Relaxed structures from a DFT study of the reaction O-Cu(acac)* + HCOOH → O-Cu(O2CH)* + Hacac (co-reactant's ligand exchange; following O-H* + Cu(acac)2 → O-Cu(acac)* + Hacac; the grafted Cu is bonded to one O of the surface) on α-cristobalite SiO2(101) with 4.9 single silanols per nm²

They can include metastable forms and reference structures, such as a clean host or a free molecule. Learned potentials proposed many of the starting structures, and made any amorphous part.

A slab (C5CuH22O66Si32, net moment 1 μB), relaxed in r2SCAN+rVV10 with the first 40 atoms held:
126
Lattice="12.8567 0 0 -2.0524 12.6918 0 0 0 25" pbc="T T F"
H 7.08 2.814 6
H 3.353 5.987 6
H -0.375 9.16 6
H 8.755 12.333 6
H 1.73 0.184 6.474
H 10.859 3.357 6.474
H 7.132 6.53 6.474
H 3.405 9.703 6.474
O 5.86 1.102 7.332
O 2.133 4.275 7.332
O 11.262 7.448 7.332
O 7.535 10.621 7.332
Si 6.589 2.542 7.355
Si 2.862 5.715 7.355
Si -0.866 8.888 7.355
Si 8.264 12.061 7.355
Si 2.254 0.294 7.843
O 9.266 0.518 7.774
Si 11.383 3.467 7.843
O 5.539 3.691 7.774
Si 7.656 6.64 7.843
O 1.812 6.864 7.774
Si 3.929 9.813 7.843
O 10.942 10.037 7.774
O 0 2.816 7.898
O 9.129 5.989 7.898
O 5.402 9.162 7.898
O 1.675 12.335 7.898
Si 5.232 0.017 8.345
O 2.383 1.84 8.29
Si 1.505 3.19 8.345
O 11.512 5.013 8.29
Si 10.634 6.363 8.345
O 7.785 8.186 8.29
Si 6.907 9.536 8.345
O 4.058 11.358 8.29
O 7.806 2.577 8.414
O 4.078 5.75 8.414
O 0.351 8.923 8.414
O 9.48 12.096 8.414
Si 9.108 1.719 8.853
O 10.407 2.677 8.865
Si 5.379 4.894 8.853
O 6.681 5.849 8.863
Si 1.65 8.065 8.855
O 2.953 9.019 8.862
Si 10.777 11.237 8.853
O -0.776 12.192 8.864
O 5.212 0.631 9.842
O 1.521 3.846 9.815
O 10.651 7.007 9.823
O 6.958 10.183 9.816
O 10.555 10.662 10.344
O 8.932 1.149 10.357
O 5.207 4.338 10.362
O 1.463 7.486 10.351
O 0.075 2.184 11.241
O 5.429 8.565 11.209
Si 6.25 9.961 11.237
Si 4.567 0.444 11.314
Si 0.84 3.612 11.251
O 9.173 5.373 11.251
Si 9.971 6.784 11.262
O 1.7 11.747 11.381
O 5.256 11.199 11.523
O 3.608 1.703 11.648
O -0.192 4.815 11.57
O 8.956 7.997 11.586
Si 9.404 1.376 11.891
Si 5.661 4.589 11.896
Si 1.917 7.726 11.89
Si 11.055 10.866 11.873
O -0.35 10.216 12.078
O 10.875 0.783 12.166
O 7.12 3.967 12.199
O 5.79 6.163 12.244
O 3.393 7.119 12.155
O -1.671 12.435 12.237
O 9.495 2.946 12.253
O 2.03 9.285 12.256
O 5.773 0.465 12.404
Si 12.434 1.132 12.379
O 1.997 3.666 12.376
Si 8.678 4.329 12.391
O 11.123 6.797 12.398
Si 4.934 7.527 12.357
O 7.383 9.965 12.392
Si 1.168 10.649 12.473
Si -0.406 5.929 12.729
Si 8.718 9.115 12.736
Si 5.038 12.279 12.707
O 8.35 0.594 12.843
Si 3.328 2.837 12.774
O 0.866 6.92 12.829
O 9.981 10.115 12.833
O 4.595 3.847 12.857
O -0.162 1.803 13.843
O 5.184 8.241 13.81
O 8.939 4.99 13.862
O 1.283 11.188 13.961
H 9.865 4.985 14.148
O -0.758 5.186 14.139
H 6.099 8.198 14.126
O 8.362 8.38 14.15
H 5.008 10.524 14.102
O 4.781 11.465 14.104
H 0.753 1.767 14.159
O 2.961 2.202 14.215
H -0.361 4.321 14.291
H 8.751 7.512 14.303
H 3.646 1.655 14.654
H 6.564 2.736 14.766
Cu 2.525 11.566 15.2
O 4.894 0.734 15.372
C 6.184 2.65 15.789
H 5.273 3.25 15.831
C 5.868 1.214 16.057
H 6.926 3.045 16.478
O 3.493 11.068 16.689
C 6.614 0.477 16.973
C 4.355 11.814 17.257
H 7.407 0.987 17.5
H 5.888 10.452 17.776
C 5.201 11.131 18.288
H 4.57 10.523 18.935
H 5.777 11.837 18.88

A slab (C6CuH24O68Si32, net moment 1 μB), relaxed in r2SCAN+rVV10 with the first 40 atoms held:
131
Lattice="12.8567 0 0 -2.0524 12.6918 0 0 0 27.5" pbc="T T F"
H 7.08 2.814 6
H 3.353 5.987 6
H -0.375 9.16 6
H 8.755 12.333 6
H 1.73 0.184 6.474
H 10.859 3.357 6.474
H 7.132 6.53 6.474
H 3.405 9.703 6.474
O 5.86 1.102 7.332
O 2.133 4.275 7.332
O 11.262 7.448 7.332
O 7.535 10.621 7.332
Si 6.589 2.542 7.355
Si 2.862 5.715 7.355
Si -0.866 8.888 7.355
Si 8.264 12.061 7.355
Si 2.254 0.294 7.843
O 9.266 0.518 7.774
Si 11.383 3.467 7.843
O 5.539 3.691 7.774
Si 7.656 6.64 7.843
O 1.812 6.864 7.774
Si 3.929 9.813 7.843
O 10.942 10.037 7.774
O 0 2.816 7.898
O 9.129 5.989 7.898
O 5.402 9.162 7.898
O 1.675 12.335 7.898
Si 5.232 0.017 8.345
O 2.383 1.84 8.29
Si 1.505 3.19 8.345
O 11.512 5.013 8.29
Si 10.634 6.363 8.345
O 7.785 8.186 8.29
Si 6.907 9.536 8.345
O 4.058 11.358 8.29
O 7.806 2.577 8.414
O 4.078 5.75 8.414
O 0.351 8.923 8.414
O 9.48 12.096 8.414
Si 10.775 11.238 8.849
Si 9.107 1.718 8.857
O 10.407 2.676 8.864
Si 5.379 4.894 8.854
O 6.682 5.848 8.863
Si 1.65 8.066 8.855
O 2.954 9.02 8.863
O -0.775 12.189 8.865
O 5.233 0.629 9.84
O 1.524 3.839 9.82
O 10.649 6.997 9.829
O 6.971 10.183 9.813
O 10.531 10.662 10.336
O 8.928 1.154 10.363
O 5.198 4.343 10.364
O 1.462 7.506 10.36
O 0.07 2.178 11.238
O 5.446 8.551 11.194
Si 6.258 9.953 11.229
Si 4.592 0.445 11.311
Si 0.849 3.599 11.259
O 9.183 5.35 11.261
Si 9.975 6.765 11.27
O 1.717 11.751 11.376
O 5.254 11.184 11.5
O 3.628 1.702 11.621
O -0.17 4.812 11.587
O 8.959 7.975 11.602
Si 9.393 1.359 11.903
Si 5.646 4.585 11.902
Si 1.92 7.746 11.897
Si 11.041 10.862 11.859
O -0.354 10.218 12.027
O 10.872 0.779 12.166
O 7.107 3.961 12.193
O 3.396 7.143 12.158
O -1.677 12.427 12.236
O 9.472 2.926 12.288
O 5.778 6.156 12.26
O 2.021 9.304 12.286
O 5.787 0.451 12.408
Si 12.43 1.127 12.378
O 1.997 3.633 12.392
Si 8.663 4.316 12.402
O 11.132 6.782 12.403
Si 4.942 7.533 12.358
O 7.392 9.96 12.384
Si 1.149 10.67 12.449
Si -0.39 5.93 12.739
Si 8.719 9.105 12.741
Si 5.038 12.238 12.71
O 8.355 0.55 12.848
Si 3.332 2.801 12.775
O 0.872 6.939 12.841
O 9.987 10.101 12.831
O 4.578 3.84 12.858
O -0.158 1.799 13.84
O 5.198 8.268 13.797
O 8.908 4.994 13.868
O 1.174 11.216 13.956
H 6.104 8.208 14.135
H 5.005 10.443 14.057
O 4.771 11.383 14.074
H 0.76 1.756 14.151
O 2.976 2.106 14.189
H 9.823 4.973 14.181
O -0.704 5.2 14.165
O 8.356 8.384 14.159
H -0.348 4.311 14.285
H 8.742 7.517 14.323
H 6.18 2.554 14.518
H 3.587 1.43 14.565
H 0.32 10.235 14.701
O -0.007 9.351 15.156
O 4.762 0.421 15.347
Cu 2.54 11.185 15.314
C 1.06 8.731 15.543
C 5.896 2.481 15.572
O 2.198 9.206 15.567
H 4.951 3.014 15.679
C 5.732 1.036 15.927
H 0.89 7.7 15.869
H 6.663 2.962 16.175
C 6.625 0.45 16.817
O 3.709 10.936 16.776
H 7.397 1.076 17.237
C 4.535 11.798 17.205
H 6.232 10.619 17.657
C 5.542 11.279 18.189
H 6.109 12.078 18.661
H 5.039 10.676 18.945

A slab (C6CuH24O68Si32, net moment 1 μB), relaxed in r2SCAN+rVV10 with the first 40 atoms held:
131
Lattice="12.8567 0 0 -2.0524 12.6918 0 0 0 27.5" pbc="T T F"
H 7.08 2.814 6
H 3.353 5.987 6
H -0.375 9.16 6
H 8.755 12.333 6
H 1.73 0.184 6.474
H 10.859 3.357 6.474
H 7.132 6.53 6.474
H 3.405 9.703 6.474
O 5.86 1.102 7.332
O 2.133 4.275 7.332
O 11.262 7.448 7.332
O 7.535 10.621 7.332
Si 6.589 2.542 7.355
Si 2.862 5.715 7.355
Si -0.866 8.888 7.355
Si 8.264 12.061 7.355
Si 2.254 0.294 7.843
O 9.266 0.518 7.774
Si 11.383 3.467 7.843
O 5.539 3.691 7.774
Si 7.656 6.64 7.843
O 1.812 6.864 7.774
Si 3.929 9.813 7.843
O 10.942 10.037 7.774
O 0 2.816 7.898
O 9.129 5.989 7.898
O 5.402 9.162 7.898
O 1.675 12.335 7.898
Si 5.232 0.017 8.345
O 2.383 1.84 8.29
Si 1.505 3.19 8.345
O 11.512 5.013 8.29
Si 10.634 6.363 8.345
O 7.785 8.186 8.29
Si 6.907 9.536 8.345
O 4.058 11.358 8.29
O 7.806 2.577 8.414
O 4.078 5.75 8.414
O 0.351 8.923 8.414
O 9.48 12.096 8.414
Si 10.777 11.237 8.85
Si 9.103 1.718 8.853
O 10.407 2.672 8.866
Si 5.381 4.895 8.851
O 6.681 5.851 8.863
Si 1.651 8.068 8.857
O 2.956 9.019 8.862
O -0.776 12.191 8.865
O 5.223 0.642 9.835
O 1.522 3.808 9.834
O 10.657 7.001 9.827
O 6.977 10.183 9.813
O 8.883 1.147 10.349
O 10.551 10.65 10.336
O 5.216 4.336 10.357
O 1.465 7.528 10.37
O 5.466 8.532 11.187
Si 6.27 9.937 11.23
Si 4.582 0.431 11.304
O 0.052 2.185 11.303
Si 0.865 3.585 11.288
O 9.237 5.316 11.253
Si 9.997 6.748 11.27
O 1.725 11.719 11.323
O 5.257 11.157 11.511
O -0.14 4.815 11.596
O 8.958 7.938 11.608
O 3.612 1.67 11.66
Si 9.386 1.323 11.878
Si 5.683 4.573 11.889
Si 1.933 7.745 11.909
Si 11.053 10.842 11.862
O 10.857 0.698 12.06
O 3.41 7.132 12.143
O -0.339 10.211 12.058
O 7.148 3.954 12.173
O -1.673 12.406 12.247
O 9.501 2.884 12.283
O 5.805 6.145 12.253
Si 4.958 7.514 12.347
O 2.046 9.299 12.327
O 5.782 0.427 12.394
Si 12.392 1.086 12.381
O 2.023 3.62 12.411
Si 8.708 4.284 12.392
O 11.153 6.784 12.401
O 7.404 9.937 12.384
Si 1.174 10.666 12.438
Si -0.372 5.93 12.747
Si 8.728 9.077 12.739
Si 5.032 12.221 12.71
O 8.352 0.531 12.845
Si 3.364 2.801 12.805
O 4.624 3.826 12.842
O 0.89 6.935 12.848
O 10.001 10.068 12.826
O 5.2 8.247 13.792
O -0.277 1.707 13.871
O 8.957 4.957 13.86
O 1.241 11.316 13.903
H 6.109 8.2 14.123
H 4.963 10.436 14.061
O 4.759 11.382 14.082
H 9.877 4.942 14.162
O -0.723 5.2 14.163
O 8.372 8.363 14.164
O 3.1 2.174 14.26
H 8.742 7.487 14.316
H 0.322 1.204 14.441
H -0.261 4.378 14.362
H 0.07 11.916 14.528
H 6.696 2.562 14.614
H 3.819 1.631 14.652
O -0.686 12.271 15.168
O 4.985 0.639 15.341
Cu 2.422 11.458 15.359
C 6.371 2.51 15.658
H 5.491 3.153 15.74
C 6.002 1.093 15.971
H 7.168 2.883 16.297
C -0.34 11.985 16.392
O 3.568 10.959 16.707
O 0.707 11.455 16.734
C 6.765 0.347 16.87
H -1.099 12.274 17.131
C 4.494 11.693 17.183
H 7.603 0.838 17.342
H 6 10.26 17.588
C 5.411 10.995 18.142
H 6.085 11.685 18.643
H 4.821 10.447 18.877

A slab (C6CuH24O68Si32, net moment 1 μB), relaxed in r2SCAN+rVV10 with the first 40 atoms held:
131
Lattice="12.8567 0 0 -2.0524 12.6918 0 0 0 27.5" pbc="T T F"
H 7.08 2.814 6
H 3.353 5.987 6
H -0.375 9.16 6
H 8.755 12.333 6
H 1.73 0.184 6.474
H 10.859 3.357 6.474
H 7.132 6.53 6.474
H 3.405 9.703 6.474
O 5.86 1.102 7.332
O 2.133 4.275 7.332
O 11.262 7.448 7.332
O 7.535 10.621 7.332
Si 6.589 2.542 7.355
Si 2.862 5.715 7.355
Si -0.866 8.888 7.355
Si 8.264 12.061 7.355
Si 2.254 0.294 7.843
O 9.266 0.518 7.774
Si 11.383 3.467 7.843
O 5.539 3.691 7.774
Si 7.656 6.64 7.843
O 1.812 6.864 7.774
Si 3.929 9.813 7.843
O 10.942 10.037 7.774
O 0 2.816 7.898
O 9.129 5.989 7.898
O 5.402 9.162 7.898
O 1.675 12.335 7.898
Si 5.232 0.017 8.345
O 2.383 1.84 8.29
Si 1.505 3.19 8.345
O 11.512 5.013 8.29
Si 10.634 6.363 8.345
O 7.785 8.186 8.29
Si 6.907 9.536 8.345
O 4.058 11.358 8.29
O 7.806 2.577 8.414
O 4.078 5.75 8.414
O 0.351 8.923 8.414
O 9.48 12.096 8.414
Si 9.107 1.719 8.853
O 10.406 2.678 8.864
Si 5.378 4.894 8.852
O 6.68 5.849 8.864
Si 1.651 8.065 8.857
O 2.955 9.017 8.861
Si 10.777 11.237 8.854
O -0.778 12.193 8.862
O 5.236 0.648 9.833
O 1.518 3.84 9.819
O 10.644 7.003 9.827
O 6.957 10.177 9.818
O 10.548 10.663 10.344
O 8.929 1.153 10.358
O 5.198 4.335 10.36
O 1.475 7.484 10.355
O 0.023 2.217 11.247
O 5.409 8.577 11.224
Si 6.236 9.971 11.233
Si 4.545 0.44 11.282
Si 0.827 3.624 11.254
O 9.14 5.39 11.258
Si 9.954 6.793 11.262
O 1.653 11.759 11.268
O 5.246 11.214 11.499
O 3.596 1.711 11.6
O -0.175 4.854 11.567
O 8.948 8.016 11.58
Si 9.374 1.39 11.898
Si 5.628 4.585 11.9
Si 1.897 7.779 11.895
Si 11.039 10.887 11.874
O -0.368 10.25 12.098
O 10.841 0.801 12.2
O 7.09 3.979 12.22
O 5.745 6.162 12.241
O 3.363 7.167 12.223
O 2.014 9.346 12.197
O -1.704 12.461 12.219
O 9.464 2.962 12.254
O 5.725 0.437 12.404
Si 12.403 1.154 12.385
O 1.976 3.649 12.39
Si 8.648 4.344 12.399
O 11.101 6.799 12.405
Si 4.917 7.539 12.371
O 7.362 9.975 12.396
Si 1.159 10.714 12.439
Si -0.409 5.96 12.729
Si 8.704 9.131 12.732
Si 5.008 12.276 12.696
O 8.303 0.614 12.836
Si 3.308 2.804 12.759
O 0.838 6.983 12.838
O 9.959 10.138 12.834
O 4.558 3.839 12.854
O -0.169 1.819 13.848
O 5.209 8.23 13.833
O 8.915 5.008 13.868
O 1.332 11.376 13.862
H 0.752 1.767 14.148
O -0.727 5.203 14.142
H 6.135 8.185 14.121
O 8.343 8.386 14.142
H 5.077 10.505 14.053
O 4.794 11.429 14.083
O 2.952 2.114 14.178
H 9.84 4.999 14.155
H -0.369 4.314 14.251
H 8.741 7.522 14.295
H 3.536 1.41 14.532
H 6.167 2.612 14.661
O 2.404 9.181 15.084
Cu 2.565 11.191 15.225
O 4.744 0.442 15.413
H 2.805 7.229 15.382
C 5.839 2.508 15.7
C 2.959 8.268 15.689
H 4.873 3.01 15.771
C 5.69 1.051 16.007
H 6.566 2.993 16.348
O 3.738 8.402 16.721
O 3.679 10.939 16.778
C 6.595 0.443 16.893
H 3.818 9.398 16.902
C 4.526 11.796 17.24
H 7.36 1.066 17.332
H 6.164 10.519 17.667
C 5.533 11.239 18.196
H 6.165 12.013 18.623
H 5.024 10.698 18.996

A slab (C6CuH24O68Si32, net moment 1 μB), relaxed in r2SCAN+rVV10 with the first 40 atoms held:
131
Lattice="12.8567 0 0 -2.0524 12.6918 0 0 0 27.5" pbc="T T F"
H 7.08 2.814 6
H 3.353 5.987 6
H -0.375 9.16 6
H 8.755 12.333 6
H 1.73 0.184 6.474
H 10.859 3.357 6.474
H 7.132 6.53 6.474
H 3.405 9.703 6.474
O 5.86 1.102 7.332
O 2.133 4.275 7.332
O 11.262 7.448 7.332
O 7.535 10.621 7.332
Si 6.589 2.542 7.355
Si 2.862 5.715 7.355
Si -0.866 8.888 7.355
Si 8.264 12.061 7.355
Si 2.254 0.294 7.843
O 9.266 0.518 7.774
Si 11.383 3.467 7.843
O 5.539 3.691 7.774
Si 7.656 6.64 7.843
O 1.812 6.864 7.774
Si 3.929 9.813 7.843
O 10.942 10.037 7.774
O 0 2.816 7.898
O 9.129 5.989 7.898
O 5.402 9.162 7.898
O 1.675 12.335 7.898
Si 5.232 0.017 8.345
O 2.383 1.84 8.29
Si 1.505 3.19 8.345
O 11.512 5.013 8.29
Si 10.634 6.363 8.345
O 7.785 8.186 8.29
Si 6.907 9.536 8.345
O 4.058 11.358 8.29
O 7.806 2.577 8.414
O 4.078 5.75 8.414
O 0.351 8.923 8.414
O 9.48 12.096 8.414
Si 10.775 11.238 8.848
Si 9.107 1.717 8.856
O 10.406 2.677 8.864
Si 5.379 4.893 8.855
O 6.681 5.848 8.863
Si 1.65 8.066 8.855
O 2.954 9.02 8.862
O -0.775 12.189 8.865
O 5.235 0.634 9.838
O 1.522 3.841 9.819
O 10.643 6.997 9.83
O 6.965 10.184 9.813
O 10.53 10.659 10.332
O 8.933 1.143 10.358
O 5.202 4.337 10.363
O 1.465 7.506 10.361
O 0.061 2.192 11.242
O 5.448 8.554 11.205
Si 6.256 9.958 11.233
Si 4.592 0.451 11.307
Si 0.846 3.608 11.259
O 9.175 5.365 11.275
Si 9.972 6.776 11.275
O 1.722 11.754 11.369
O 5.252 11.189 11.509
O 3.623 1.704 11.615
O -0.167 4.826 11.586
O 8.964 7.993 11.607
Si 9.399 1.359 11.897
Si 5.65 4.58 11.902
Si 1.925 7.75 11.897
Si 11.047 10.869 11.85
O -0.35 10.22 12.015
O 10.876 0.775 12.171
O 7.11 3.957 12.199
O 3.398 7.144 12.162
O -1.665 12.436 12.214
O 9.481 2.929 12.26
O 5.779 6.152 12.253
O 2.027 9.309 12.282
O 5.785 0.462 12.407
Si 12.434 1.129 12.377
O 1.997 3.639 12.39
Si 8.667 4.313 12.406
O 11.132 6.793 12.405
Si 4.946 7.53 12.364
O 7.393 9.972 12.386
Si 1.153 10.673 12.441
Si -0.389 5.943 12.739
Si 8.724 9.125 12.743
Si 5.037 12.251 12.713
O 8.356 0.56 12.845
Si 3.33 2.802 12.772
O 0.874 6.949 12.843
O 9.994 10.119 12.831
O 4.58 3.835 12.857
O -0.146 1.785 13.843
O 5.205 8.25 13.808
O 8.92 4.961 13.881
O 1.17 11.222 13.947
H 0.776 1.749 14.143
H 6.111 8.187 14.143
H 5.029 10.478 14.089
O 4.764 11.409 14.084
O 2.968 2.103 14.182
H 9.84 4.951 14.179
O -0.709 5.214 14.165
O 8.359 8.421 14.168
H -0.323 4.342 14.306
H 8.823 7.609 14.397
H 3.578 1.427 14.562
H 6.144 2.589 14.582
H 0.315 10.243 14.686
O -0.016 9.358 15.139
Cu 2.529 11.187 15.31
O 4.742 0.425 15.351
C 1.048 8.734 15.526
C 5.844 2.496 15.63
O 2.188 9.206 15.552
H 4.89 3.016 15.728
H 0.875 7.702 15.849
C 5.689 1.045 15.962
H 6.593 2.977 16.254
O 3.679 10.935 16.784
C 6.563 0.46 16.873
C 4.477 11.805 17.25
H 7.313 1.092 17.324
H 6.096 10.555 17.804
C 5.443 11.293 18.277
H 6.049 12.086 18.709
H 4.893 10.775 19.064

A slab (C5CuH22O66Si32, net moment 1 μB), relaxed in r2SCAN+rVV10 with the first 40 atoms held:
126
Lattice="12.8567 0 0 -2.0524 12.6918 0 0 0 27.5" pbc="T T F"
H 7.08 2.814 6
H 3.353 5.987 6
H -0.375 9.16 6
H 8.755 12.333 6
H 1.73 0.184 6.474
H 10.859 3.357 6.474
H 7.132 6.53 6.474
H 3.405 9.703 6.474
O 5.86 1.102 7.332
O 2.133 4.275 7.332
O 11.262 7.448 7.332
O 7.535 10.621 7.332
Si 6.589 2.542 7.355
Si 2.862 5.715 7.355
Si -0.866 8.888 7.355
Si 8.264 12.061 7.355
Si 2.254 0.294 7.843
O 9.266 0.518 7.774
Si 11.383 3.467 7.843
O 5.539 3.691 7.774
Si 7.656 6.64 7.843
O 1.812 6.864 7.774
Si 3.929 9.813 7.843
O 10.942 10.037 7.774
O 0 2.816 7.898
O 9.129 5.989 7.898
O 5.402 9.162 7.898
O 1.675 12.335 7.898
Si 5.232 0.017 8.345
O 2.383 1.84 8.29
Si 1.505 3.19 8.345
O 11.512 5.013 8.29
Si 10.634 6.363 8.345
O 7.785 8.186 8.29
Si 6.907 9.536 8.345
O 4.058 11.358 8.29
O 7.806 2.577 8.414
O 4.078 5.75 8.414
O 0.351 8.923 8.414
O 9.48 12.096 8.414
Si 9.108 1.719 8.854
O 10.407 2.677 8.864
Si 5.379 4.895 8.853
O 6.681 5.85 8.863
Si 1.65 8.065 8.855
O 2.953 9.019 8.862
Si 10.777 11.237 8.853
O -0.776 12.192 8.864
O 5.212 0.631 9.842
O 1.52 3.846 9.814
O 10.651 7.007 9.823
O 6.958 10.184 9.816
O 10.554 10.661 10.343
O 8.933 1.149 10.358
O 5.209 4.337 10.362
O 1.463 7.485 10.351
O 0.077 2.183 11.241
O 5.43 8.565 11.208
Si 6.25 9.961 11.237
Si 4.568 0.444 11.314
Si 0.841 3.611 11.251
O 9.174 5.372 11.252
Si 9.971 6.783 11.262
O 1.701 11.746 11.38
O 5.256 11.197 11.525
O 3.608 1.702 11.648
O -0.192 4.813 11.571
O 8.957 7.996 11.587
Si 9.405 1.375 11.892
Si 5.662 4.589 11.896
Si 1.917 7.725 11.889
Si 11.056 10.864 11.872
O -0.348 10.214 12.074
O 10.876 0.783 12.167
O 7.121 3.967 12.202
O 5.792 6.163 12.242
O 3.394 7.118 12.152
O -1.67 12.433 12.235
O 9.495 2.946 12.255
O 2.031 9.284 12.255
O 5.774 0.465 12.403
Si 12.437 1.131 12.379
O 1.998 3.667 12.375
Si 8.679 4.328 12.393
O 11.125 6.796 12.397
Si 4.934 7.527 12.356
O 7.385 9.964 12.392
Si 1.168 10.648 12.471
Si -0.405 5.929 12.729
Si 8.719 9.114 12.737
Si 5.038 12.278 12.709
O 8.351 0.592 12.843
Si 3.328 2.837 12.774
O 0.867 6.919 12.828
O 9.982 10.114 12.833
O 4.594 3.849 12.856
O -0.157 1.802 13.842
O 5.183 8.24 13.809
O 8.94 4.992 13.863
O 1.282 11.188 13.96
O -0.758 5.188 14.14
H 6.096 8.196 14.128
H 5.008 10.525 14.107
O 4.782 11.466 14.106
H 0.758 1.766 14.158
O 2.963 2.204 14.216
H 9.864 4.983 14.152
O 8.363 8.38 14.151
H -0.357 4.325 14.295
H 8.753 7.512 14.305
H 3.648 1.657 14.654
H 6.502 2.774 14.784
Cu 2.52 11.567 15.2
O 4.892 0.735 15.366
C 6.149 2.666 15.814
H 5.233 3.254 15.891
C 5.854 1.221 16.065
H 6.903 3.057 16.493
O 3.49 11.072 16.69
C 6.598 0.487 16.984
C 4.341 11.823 17.268
H 7.379 1.002 17.524
H 5.839 10.434 17.823
C 5.172 11.146 18.314
H 5.767 11.852 18.888
H 4.524 10.574 18.979

A slab (C5CuH22O66Si32, net moment 1 μB), relaxed in r2SCAN+rVV10 with the first 40 atoms held:
126
Lattice="12.8567 0 0 -2.0524 12.6918 0 0 0 27.5" pbc="T T F"
H 7.08 2.814 6
H 3.353 5.987 6
H -0.375 9.16 6
H 8.755 12.333 6
H 1.73 0.184 6.474
H 10.859 3.357 6.474
H 7.132 6.53 6.474
H 3.405 9.703 6.474
O 5.86 1.102 7.332
O 2.133 4.275 7.332
O 11.262 7.448 7.332
O 7.535 10.621 7.332
Si 6.589 2.542 7.355
Si 2.862 5.715 7.355
Si -0.866 8.888 7.355
Si 8.264 12.061 7.355
Si 2.254 0.294 7.843
O 9.266 0.518 7.774
Si 11.383 3.467 7.843
O 5.539 3.691 7.774
Si 7.656 6.64 7.843
O 1.812 6.864 7.774
Si 3.929 9.813 7.843
O 10.942 10.037 7.774
O 0 2.816 7.898
O 9.129 5.989 7.898
O 5.402 9.162 7.898
O 1.675 12.335 7.898
Si 5.232 0.017 8.345
O 2.383 1.84 8.29
Si 1.505 3.19 8.345
O 11.512 5.013 8.29
Si 10.634 6.363 8.345
O 7.785 8.186 8.29
Si 6.907 9.536 8.345
O 4.058 11.358 8.29
O 7.806 2.577 8.414
O 4.078 5.75 8.414
O 0.351 8.923 8.414
O 9.48 12.096 8.414
Si 1.645 8.064 8.85
Si 9.108 1.72 8.854
O 10.408 2.677 8.864
Si 5.378 4.896 8.854
O 6.681 5.849 8.864
O 2.954 9.013 8.865
Si 10.779 11.238 8.852
O -0.775 12.194 8.863
O 5.224 0.624 9.845
O 1.538 3.849 9.812
O 10.653 7.009 9.822
O 6.971 10.149 9.832
O 1.402 7.475 10.332
O 10.57 10.665 10.343
O 8.935 1.158 10.362
O 5.201 4.355 10.37
O 0.112 2.153 11.211
Si 0.865 3.585 11.246
O 9.195 5.355 11.242
Si 4.602 0.405 11.322
Si 9.99 6.77 11.267
O 5.454 8.55 11.267
Si 6.304 9.931 11.276
O 1.769 11.689 11.379
O -0.182 4.767 11.58
O 8.975 7.972 11.618
O 5.317 11.177 11.552
O 3.619 1.641 11.673
Si 9.428 1.377 11.891
Si 5.663 4.572 11.907
Si 1.904 7.669 11.857
Si 11.09 10.861 11.866
O 3.379 7.017 12.008
O -0.313 10.202 12.047
O 10.902 0.779 12.14
O 7.131 3.958 12.174
O -1.63 12.429 12.239
O 9.513 2.944 12.272
O 5.766 6.135 12.323
Si 4.883 7.489 12.34
O 2.052 9.217 12.26
O 5.814 0.441 12.405
Si 12.462 1.119 12.36
O 2.023 3.628 12.37
Si 8.685 4.323 12.384
O 11.153 6.765 12.389
O 7.432 9.917 12.43
Si 1.208 10.598 12.462
Si -0.394 5.884 12.736
Si 5.084 12.266 12.721
Si 3.343 2.791 12.782
O 0.889 6.863 12.831
Si 8.786 9.089 12.785
O 10.021 10.127 12.829
O 8.388 0.591 12.853
O 4.615 3.795 12.862
O -0.147 1.816 13.816
O 5.001 8.266 13.777
O 8.903 5.005 13.853
O 1.323 11.131 13.954
O -0.743 5.141 14.146
H 5.124 10.545 14.145
O 4.829 11.466 14.125
H 0.761 1.766 14.151
O 2.973 2.177 14.232
H 9.822 5.04 14.157
H 8.561 7.419 14.24
O 8.64 8.379 14.232
H -0.414 4.24 14.254
H 4.798 7.771 14.573
H 3.652 1.619 14.665
H 6.535 2.747 14.84
Cu 2.563 11.52 15.187
O 4.911 0.69 15.377
C 6.147 2.627 15.857
H 5.219 3.199 15.905
C 5.864 1.176 16.087
H 6.871 3.023 16.564
O 3.54 11.01 16.671
C 6.613 0.438 17
C 4.38 11.767 17.261
H 7.386 0.956 17.549
H 5.883 10.373 17.794
C 5.225 11.088 18.295
H 5.83 11.792 18.86
H 4.586 10.519 18.971
